First-principles data

r2SCAN predicts that ZnMgSr (P$\bar{6}$2m) has a product of resistivity and electron mean free path along the least favourable axis of 20.0 ×10⁻¹⁶ Ω m² and a current spin polarization of 2 %.
r2SCAN gives Mn$_6$ScGe$_6$ (P6/mmm) an interband part of Im ε(ω) at a photon energy of 0.5 eV of 57, an interband part of Im ε(ω) at a photon energy of 0.75 eV of 38, an interband part of Im ε(ω) at a photon energy of 1 eV of 33, an interband part of Im ε(ω) at a photon energy of 1.25 eV of 29, an interband part of Im ε(ω) at a photon energy of 1.5 eV of 30 and an interband part of Im ε(ω) at a photon energy of 2 eV of 23.